Simulation summary

compound, symmetry, system, measured, method, remark, largest local spin magnetic moment μ_spin [Bohr magnetons]
TiS2, I4_1/amd, "point defect Sr_Ti, 1-in-8 replacement", -, AM05, -, 0.000
MgCd2CuO4, Cmmm, -, -, SOGGA, -, 0.537
HfCrFeAl, F-43m, "(110) surface, 4.3 Å thin film", -, mBEEF, -, 3.208
InSnCrF6, P3, "sheet, 1 layer", -, MS1, -, 2.845
CuBC4N4, P-43m, "point defect In_Cu, 1-in-4 replacement", -, r2SCAN, doubtful: the result may have an error that comes from the set-up or the analysis, 0.080
Fe3Co2Pt, P-3m1, "(10-10) surface, 14.0 Å thin film", -, r2SCAN, doubtful: the result may have an error that comes from the set-up or the analysis, 3.303
Ta2O5, Cmmm, "point defect Mo_Ta, 12.5% Mo doping", -, r2SCAN, doubtful, 0.508
FeSO4, Pmn2_1, -, "FeSO4 (orthorhombic, Cmcm): ordered moment 4.1 μB (for Fe, 4.2 K)", PBEsol, not the ground state, 3.458